Simulation summary

1. LiLa2TaO6 in P21/c, at 6 GPa: DFT (PBEsol) (remark: doubtful) hole mass (harmonic mean over directions) 1.352 m_e
2. C4H9N in P21/c, applied [100]–[010] shear of +2.25%: r2SCAN+rVV10 (remark: doubtful: the cell may not be fully relaxed) hole mass (harmonic mean over directions) 2.971 m_e
3. Ca4SbBr5 in C2/m: DFT (r2SCAN) hole mass (harmonic mean over directions) 0.580 m_e
4. In3Ga4P6As in R3m, (0001) plane strained biaxially by +3%, remaining dimensions unchanged: DFT (r2SCAN) hole mass (harmonic mean over directions) 0.162 m_e, energy relative to the unstrained cell 23.18 meV/atom, mean in-plane stress, positive in tension 4.931 GPa
5. TCNE in P21/c: DD-RSH-CAM calculated smallest direct gap 4.529 eV
6. ordered Mg0.5Cd0.25Zn0.25O in P3m1, ε_biax = +2.4% in the (0001) plane: vdW-DF-cx hole mass (harmonic mean over directions) 0.942 m_e, energy relative to the unstrained cell 5.619 meV/atom, mean in-plane stress, positive in tension 2.583 GPa
7. Ta6W5Ru in Immm: optB86b-vdW density of states within about 0.4 eV of the Fermi level 0.552 states/eV per atom
8. PtOF3 in C2/m, keeping the NiOF3 lattice: rVV10 density of states within about 0.2 eV of the Fermi level 1.216 states/eV per atom
9. LaYZn2Ga2 intermetallic in P-3m1: DFT (r2SCAN) volume 21.6 Å³/atom
10. TiSnTaS6 (titanium tin tantalum sulfide) in P3m1, -1% uniaxial deformation along [11-20]: rVV10 calculated band gap 0.00 eV
11. Ge2Si7C in Imm2: hybrid DFT (HSE06) calculated band gap 0.50 eV
12. FeRh3Al2 intermetallic in P4/mmm, ε_biax = -1.6% in the (001) plane: PBEsol+DMFT calculated band gap 0.00 eV
13. CoSn in P21/c: hybrid DFT (HSE06) (remark: doubtful: the average over energy may be far from the value at the Fermi level itself, and can even change the other way) density of states within about 0.4 eV of the Fermi level 0.237 states/eV per atom
14. CsCl-type RhIn, ε_biax = +0.5% in the (110) plane: DFT (r2SCAN) density of states within about 0.2 eV of the Fermi level 0.578 states/eV per atom, mean Fermi velocity 3.937 10⁵ m/s, energy relative to the unstrained cell 0.422 meV/atom, mean in-plane stress, positive in tension 1.041 GPa
15. InRhCo2C in P4/mmm, on the lattice of MgRhCo2C: PBEsol+SOC density of states within about 0.2 eV of the Fermi level 0.459 states/eV per atom, largest spin moment on one atom 0.000 μB
16. V2Ta5 in I4/mmm: DFT (r2SCAN) density 14.20 g/cm³, mean distance to the nearest neighbour 2.768 Å, lattice constant a 3.230 Å, lattice constant c 22.58 Å, mean distance from the V site to its 13 nearest neighbours 2.882 Å